DFT results

| formula | symmetry | case | theory | remark | result |
|---|---|---|---|---|---|
| TiAg4Al | Cmmm | - | LAK | doubtful: it includes the strain energy of another functional's geometry | ΔEf 0.2 eV per atom |
| CaMnF5 | C2/c | - | HISS | not the ground state | calculated energy of the lowest unoccupied state relative to the highest occupied state 4.381 eV; largest local magnetic moment (spin contribution) 3.457 μ_B |
| LaZn3N3 | P6_3/mmc | - | r2SCAN meta-GGA | - | calculated largest Eg near the Fermi energy 1.106 eV; calculated energy of the lowest unoccupied state relative to the highest occupied state 1.106 eV |
| MoOBr4 | I4 | Cl substituting for O, 1 in 5 | r2SCAN+rVV10 | - | lattice parameter a 8.886 Å; unit-cell edge length c 4.095 Å; average nearest-neighbor distance at the doped site 2.317 Å; change in average atomic volume 4.161 % |
| In6Al2P5As3 | P1 | Fe substituting for Al (next to 2 As and 2 P), 1 in 4 | HSE06 hybrid DFT | - | calculated largest Eg near the Fermi energy 1.081 eV; calculated energy of the lowest unoccupied state relative to the highest occupied state 1.081 eV; total spin moment ms of the cell 5 μ_B; largest local magnetic moment (spin contribution) 3.812 μ_B |
| CaLaPTe | R3m | (11-20) surface, 6.5 Å film | HSE12 | - | calculated band gap 1.4 eV |
| Sc2ZrAl5 | I4/mmm | - | r2SCAN+D3(BJ)-ATM+SOC | doubtful: it includes the strain energy of another functional's geometry | ΔEf -0.5 eV per atom |
| 4Hb-TaS2 | - | substitutional tellurium on the tantalum site (site 1 of 2), 25% Te substitution | rMGGAC | - | DOS near EF (about ±0.4 eV) 0.470 states/eV per atom |
| NiFe(100) surface | P4/nmm | 3.7 Å thick film | DFT (PBEsol) | - | average distance from each atom to its closest neighbor 2.336 Å; slab thickness d between the centres of the outermost atoms 2.313 Å; minimum atomic pair distance r_min 2.269 Å |
| ScAg3Zn2 | P6_3/mmc | - | HSE06 hybrid DFT | - | DOS near EF (about ±0.4 eV) 0.410 states/eV per atom |
| Ta6WC7 | C2/m | neutral tungsten antisite on the tantalum site (site 1 of 3), 56-atom supercell, elemental reference states | HSE06 hybrid DFT | doubtful: it includes the strain energy of another functional's geometry | formation energy 2.0 eV |
| Ca3PBrCl2 | P4/mmm | - | PET-OMAD-S (machine-learned potential) | - | Hill shear modulus 29.16 GPa; aggregate Young's modulus Y (VRH) 71.61 GPa; maximum zone-centre vibrational frequency of the computational cell 282.0 cm-1; energy relative to the composition-weighted average of Ca3PBr3 and Ca3PCl3 in their Pm-3m forms 4.313 meV per atom; ν_VRH 0.228; aggregate compressional wave velocity VP 5.500 km s⁻¹ |
| TiV2 | P6_3/mmc | - | MEAM (force field) | - | bulk modulus B0 155 GPa |
| VRhMn2Se8 | P-1 | - | HSE06 hybrid DFT | - | calculated band gap 0.0 eV |
| La8Zn(110) surface | I4/mmm | 15.1 Å thick film | HSEsol | doubtful | DOS near EF (about ±0.2 eV) 1.048 states/eV per atom |
| InSnBi | P3m1 | - | SOGGA11 | - | DOS near EF (about ±0.4 eV) 0.479 states/eV per atom |